| compound | symmetry | case | method | nearest-neighbour distance d<sub>NN</sub> of Re (neighbour: C), charge +3 [Å] | distance of the Re atom from the lattice site, charge +3 [Å] | nearest-neighbour distance d<sub>NN</sub> of Re (neighbour: Si), charge +2 [Å] | distance of the Re atom from the lattice site, charge +2 [Å] | nearest-neighbour distance d<sub>NN</sub> of Re (neighbour: Si), charge +1 [Å] | distance of the Re atom from the lattice site, charge +1 [Å] |
|---|---|---|---|---|---|---|---|---|---|
| 4H-silicon carbide | P6<sub>3</sub>mc, #186 | point defect Re<sub>C</sub>, Wyckoff 2a site, 4-fold coordinated by Si, mean neighbour distance 1.89 Å | HSE06 | 2.22 | 0.98 | 2.23 | 0.97 | 2.21 | 0.98 |